Calculated properties

DFT (r2SCAN) predicts that monoclinic CoNiSi2 in P21/m (2 + 2 superlattice) has a net magnetic moment μ of 0.12 μ_B/atom.

MACE-MPA-0 (machine-learned potential) gives orthorhombic BaCo2Fe2P4Sr in C222 (1 + 1 superlattice) a ΔH_f of -0.82 eV per atom.

LAK predicts that YPd2SiP in I4mm (remark: doubtful: it includes the strain energy of another functional's geometry) has a ΔH_f of -0.90 eV per atom.

TM gives PtAg3 in Pm-3m an optical reflectivity at a wavelength of 589 nm of 60.44 %, a RI at 589 nm of 1.887, an absorption index k at 589 nm of 3.278, a RI at 193 nm of 1.172 and an absorption index k at 193 nm of 1.315.

DFT (r2SCAN) predicts that tetragonal Al2GaInMn4 in P4/mmm (1 + 1 superlattice) (remark: doubtful) has a C44 of 77.77 GPa, an orbital contribution to the magnetic moment of the most magnetic element of 0.010 μB, a polycrystalline Poisson's ratio ν (Hill average) of 0.092, a longitudinal acoustic velocity (polycrystalline average) of 4.443 km s⁻¹, a S-wave velocity of the polycrystalline material of 2.978 km s⁻¹ and a Debye temperature Θ_D from the average sound velocity of 392.8 K.

AM05 gives trigonal K6OS2 in P-3m1 a CBM effective mass of 0.34 m_0.

DFT (PBEsol) gives Cd3MgSe4 in R3m a volume of 27.7 Å³ per atom.

DFT (r2SCAN) gives Sr2AgPdAu8 in P-6m2 (1 + 1 superlattice) a density ρ of 12.95 g/cm^3 and a mean nearest-neighbor separation of 2.878 angstrom.

DFT (r2SCAN) gives trigonal Cu3Ni3Sn2 in P-3m1 (2 + 2 superlattice) an optical reflectivity at a wavelength of 589 nm of 55.56 %, a RI at 589 nm of 2.251, an absorption index k at 589 nm of 3.113, a RI at 193 nm of 1.506 and an absorption index k at 193 nm of 2.124.

hybrid DFT (HSE06) gives cubic AlNiTcTi in F-43m (remark: doubtful: it includes the strain energy of another functional's geometry) a ΔH_f of -0.68 eV per atom.

LC-ωPBE gives Ba2Ca4SeTe5 in C2/m a theoretical E_g of 6.62 eV.

DFT (PBEsol) predicts that monoclinic indium monobismuthide (InBi) in P21/m (4 + 4 superlattice) has a density ρ of 9.339 g/cm^3, a mean nearest-neighbor separation of 3.080 angstrom, a lattice parameter a of 4.578 angstrom, a b-axis lattice constant of 5.219 angstrom, a c-axis length of 9.640 angstrom and a lattice parameter β (conventional cell) of 90.70 deg.

TM predicts that tetragonal CoMnNi2 in P4/mmm has a ΔH_f of -0.06 eV per atom.

DFT (PBEsol) predicts that trigonal CrMg2MoN4 in P-3m1 (2 + 2 superlattice) has a volume of 9.1 Å³ per atom.

DFT (r2SCAN) predicts that YBiIn2O6 in P-6m2 (2 + 2 superlattice) has a density ρ of 7.029 g/cm^3, a mean nearest-neighbor separation of 2.164 angstrom, a lattice parameter a of 3.676 angstrom, a c-axis length of 25.17 angstrom, an average nearest-neighbor distance around Y (CN = 6) of 2.326 angstrom and an average nearest-neighbor distance around Bi (CN = 6) of 2.396 angstrom.

WC gives Sr3CaCu2Sb2 in P-4m2 (remark: doubtful: it includes the strain energy of another functional's geometry) a ΔH_f of -0.54 eV per atom.

DFT (PBEsol) gives monoclinic Ge2SeTe in Pm an optical reflectivity at a wavelength of 589 nm of 48.93 %, a RI at 589 nm of 4.839, an absorption index k at 589 nm of 1.952, a RI at 193 nm of 0.992 and an absorption index k at 193 nm of 2.009.

DFT (r2SCAN) gives monoclinic BaC4Sr in Cm (1 + 1 superlattice) (remark: doubtful) a hole effective mass (harmonic mean over directions) of 2.914 m_0.

r²SCAN-L gives orthorhombic CsNiSe2Tl in Imm2 a CBM effective mass of 0.67 m_0.

DFT (PBEsol) gives tetragonal Co3Ta in I4/mmm a lattice parameter a of 3.606 angstrom, a c-axis length of 14.37 angstrom, a density ρ of 12.71 g/cm^3, a mean nearest-neighbor separation of 2.538 angstrom and an average nearest-neighbor distance around Ta (CN = 12) of 2.547 angstrom. Measurements on Co3Ta (α, Cu3Au type, Pm-3m) find a density of 12.25 g/cm³ (X-ray density, metastable phase, X-ray diffraction).

SOGGA predicts that tetragonal Fe2KSe2 in I4/mmm has a DOS within ~0.4 eV of E_F of 0.623 states/eV per atom, a spin polarization P close to the Fermi level of 18.68 % and a largest single-site spin moment (m_max) of 2.729 μB.

OFR2 predicts that MgCdY6Al4 in P4/mmm (1 + 1 superlattice) has a DOS within ~0.4 eV of E_F of 0.565 states/eV per atom.

hybrid DFT (HSE06) gives orthorhombic BaCs2Sb2Sr in Pccm (1 + 1 superlattice) a ΔH_f of -0.90 eV per atom.

PET-OMAD-S (machine-learned potential) predicts that hexagonal Al3Cu4Ga3Sc2 in P6/mmm (1 + 1 superlattice) has a Voigt–Reuss–Hill shear modulus of 61.50 GPa, a VRH Young's modulus of 153.1 GPa, a C11 of 171.4 GPa, a C12 of 60.33 GPa, a C13 of 52.08 GPa and a C33 of 234.4 GPa.

HSE06+D3(BJ) predicts that trigonal PtSe4Ta in P-3m1 (2 + 2 superlattice) has a theoretical E_g of 0.00 eV.

DFT (PBEsol) gives orthorhombic FePd5 in Cmmm a volume of 14.2 Å³ per atom.

DFT (PBEsol) predicts that tetragonal Au2Sn2Sr in P4/nmm has a volume of 24.6 Å³ per atom.

PET-OMat-S (machine-learned potential) predicts that cubic FeGaIrTi in F-43m has a ΔH_f of -0.62 eV per atom.

DFT (PBEsol) gives tetragonal Bi2OYb4 in I4/mmm a hole effective mass (harmonic mean over directions) of 0.123 m_0.

DFT (PBEsol) predicts that Sr3Zn in P4/mmm has a DOS within ~0.4 eV of E_F of 0.992 states/eV per atom.

PET-OMAD-S+D3(BJ) (machine-learned potential) gives rhombohedral BiInSeTe in R-3m (2 + 2 superlattice) (remark: doubtful: it relaxed to a cell whose proportions differ from the given one's by over 8%) a C44 of 40.71 GPa, a polycrystalline Poisson's ratio ν (Hill average) of 0.326, a longitudinal acoustic velocity (polycrystalline average) of 2.898 km s⁻¹, a S-wave velocity of the polycrystalline material of 1.472 km s⁻¹ and a Debye temperature Θ_D from the average sound velocity of 162.1 K.

MACE-MPA-0 (machine-learned potential) predicts that Co2HfSi2 in I4/mmm has a volume of 13.5 Å³ per atom.